DFT results

| Crystal | Space group | Method | Result | measured |
|---|---|---|---|---|
| MgNb2O4 | Pnnm | DFT (PBEsol) | D_calc 5.89 g/cc; E_hull (compound itself excluded from the hull) -48 meV atom⁻¹ | - |
| hexagonal Sc2YTe3 | #194 | r²SCAN+rVV10 | D_calc 5.85 g/cc; E_hull (compound itself excluded from the hull) 61 meV atom⁻¹; cohesion energy 4.75 eV/atom; total density of states (TDOS) at E_F 0.41 per eV per atom | - |
| SO2 | Aea2 | r²SCAN+rVV10 | D_calc 2.09 g/cc; E_hull (compound itself excluded from the hull) -32 meV atom⁻¹; cohesion energy 3.99 eV/atom | SO2 (phase not stated): density = 1.928 g/cm³ (82 K) |
| Zn2Mn3Cr4SbSe3S5 | P31m | DFT (r2SCAN) | D_calc 5.18 g/cc; cohesion energy 3.53 eV/atom; total density of states (TDOS) at E_F 0.315 per eV per atom | - |
| rhombohedral Sc2B2O | #166 | DFT (r2SCAN) | D_calc 4.07 g/cc; E_hull (compound itself excluded from the hull) -46 meV atom⁻¹; cohesion energy 6.53 eV/atom; total density of states (TDOS) at E_F 0.25 per eV per atom | - |
| orthorhombic Be2Ni2CoSc | #65 | DFT (r2SCAN) | D_calc 5.78 g/cc; cohesion energy 4.63 eV/atom; total density of states (TDOS) at E_F 0.408 per eV per atom | - |
| orthorhombic Ni2DySi | #62 | DFT (r2SCAN) | D_calc 8.57 g/cc; E_hull (compound itself excluded from the hull) -10 meV atom⁻¹; total density of states (TDOS) at E_F 0.44 per eV per atom | - |
| rhombohedral Be3V2Si | #166 | DFT (r2SCAN) | D_calc 4.28 g/cc; E_hull (compound itself excluded from the hull) 6 meV atom⁻¹; cohesion energy 4.69 eV/atom; total density of states (TDOS) at E_F 0.10 per eV per atom | - |
| hexagonal Ga2Y | #191 | DFT (r2SCAN) | D_calc 6.07 g/cc; E_hull (compound itself excluded from the hull) -63 meV atom⁻¹; cohesion energy 4.04 eV/atom; total density of states (TDOS) at E_F 0.36 per eV per atom | - |
| monoclinic HfCa2GeO6 | #14 | DFT (r2SCAN) | D_calc 6.16 g/cc; E_hull (compound itself excluded from the hull) 28 meV atom⁻¹; cohesion energy 6.22 eV/atom | - |
| tetragonal PtPd3Ca4 | #123 | DFT (r2SCAN) | D_calc 6.57 g/cc; E_hull (compound itself excluded from the hull) 22 meV atom⁻¹; cohesion energy 4.02 eV/atom; total density of states (TDOS) at E_F 0.29 per eV per atom | - |
| KY2NiC5 | Pmn21 | DFT (r2SCAN) | D_calc 3.83 g/cc; E_hull (compound itself excluded from the hull) 145 meV atom⁻¹; cohesion energy 5.95 eV/atom; total density of states (TDOS) at E_F 0.28 per eV per atom | - |